formula	symmetry	system	theory	result
tetragonal copper monoxide	P42/mmc	neutral missing Cu atom, +1.5% biaxial strain in the (001) plane, 32-atom supercell	revTPSS	density of states within about 0.4 eV of the Fermi level 0.510 states/eV per atom
hexagonal La2CuZnSi2	P-6m2	neutral missing Si atom (next to 3 Zn), 24-atom supercell	TM	density of states within about 0.4 eV of the Fermi level 0.759 states/eV per atom
hexagonal MgHf2C	P63/mmc	neutral missing Mg atom, 32-atom supercell	HSE06 hybrid DFT	density of states within about 0.4 eV of the Fermi level 0.459 states/eV per atom
orthorhombic Ag2CuAl4	Imm2	neutral missing Al atom (next to 5 Ag, 3 Al and 4 Cu), 35-atom supercell	r2SCAN meta-GGA	density of states within about 0.4 eV of the Fermi level 0.321 states/eV per atom
VSn3S8	R-3m	neutral Sn-on-S antisite (next to 2 Sn and 1 V), 24-atom cell	r2SCAN meta-GGA	density of states within about 0.4 eV of the Fermi level 0.127 states/eV per atom; spin polarisation near the Fermi level 66.67 %; net spin moment of the cell 3.999 μB; largest spin moment on one atom 1.790 μB
HfRuNiZn	Pmmm	Li substituting for Ni, 1 in 8	r²SCAN+rVV10	density of states within about 0.4 eV of the Fermi level 0.310 states/eV per atom
cubic PdCuAl2	Fm-3m	-	r2SCAN meta-GGA	density of states within about 0.4 eV of the Fermi level 0.191 states/eV per atom
triclinic Nb12Al13Co	P1	mid pair	HSE06 hybrid DFT	density of states within about 0.4 eV of the Fermi level 0.410 states/eV per atom
tetragonal Hf2GeAs3	P-4m2	neutral missing As atom (5-fold site), 24-atom supercell	DFT-LDA	density of states within about 0.4 eV of the Fermi level 0.319 states/eV per atom
A15 Ta3Au	Pm-3n	-	rev-vdW-DF2	density of states within about 0.4 eV of the Fermi level 1.121 states/eV per atom
triclinic In6CP2	P-1	-	DFT (PBEsol)	density of states within about 0.4 eV of the Fermi level 0.303 states/eV per atom
tetragonal Sr2Pt3PdAl4	P-4m2	-	DFT-LDA	density of states within about 0.4 eV of the Fermi level 0.496 states/eV per atom
trigonal NbW3S3Se5	P3m1	-	HSE12	density of states within about 0.4 eV of the Fermi level 0.199 states/eV per atom
tetragonal ScMnGe	P4/nmm	Fe-for-Mn substitution, 1 of 8 replaced	HSE06 hybrid DFT	density of states within about 0.4 eV of the Fermi level 0.347 states/eV per atom; spin polarisation near the Fermi level -35.63 %; net spin moment of the cell 28.71 μB; largest spin moment on one atom 3.837 μB
trigonal ordered In2.5Al0.5N2As	P3m1	Pb-for-In substitution (site 1 of 5), 1 of 15 replaced	HISS	density of states within about 0.4 eV of the Fermi level 0.096 states/eV per atom
rhombohedral Zr2Ti5N7	R-3m	Pb-for-Ti substitution (site 3 of 3), dopant: Pb, 20%	r2SCAN meta-GGA	density of states within about 0.4 eV of the Fermi level 0.289 states/eV per atom
trigonal Nb2W3Si3C8	P3m1	-	MS-B86bl	density of states within about 0.4 eV of the Fermi level 0.438 states/eV per atom
1T-ZrTe2	P-3m1	Cr substituting for Zr, 1 in 9	BEEF-vdW	density of states within about 0.4 eV of the Fermi level 0.300 states/eV per atom; spin polarisation near the Fermi level 5.94 %; net spin moment of the cell 2.719 μB; largest spin moment on one atom 3.015 μB
B2 neptunium monotelluride	-	-	PBEsol+SOC	density of states within about 0.4 eV of the Fermi level 2.510 states/eV per atom; largest spin moment on one atom 3.907 μB; largest orbital moment on one atom, in size 3.329 μB
orthorhombic Sr4AuZn3	Pmm2	neutral Xe interstitial defect, 32-atom supercell	r²SCAN+SOC	density of states within about 0.4 eV of the Fermi level 0.720 states/eV per atom
rutile ruthenia	-	Co-for-Ru substitution, dopant: Co, 12.5%	OFR2	density of states within about 0.4 eV of the Fermi level 0.625 states/eV per atom
tetragonal Ti2MnIr2NiAl2	P-4m2	-	r²SCAN+SOC	density of states within about 0.4 eV of the Fermi level 0.405 states/eV per atom
tetragonal Ag2GaSnSe4	I-4	-	optB86b-vdW	density of states within about 0.4 eV of the Fermi level 0.308 states/eV per atom
hexagonal Mo3Ru5	P-6m2	-	WC	density of states within about 0.4 eV of the Fermi level 0.961 states/eV per atom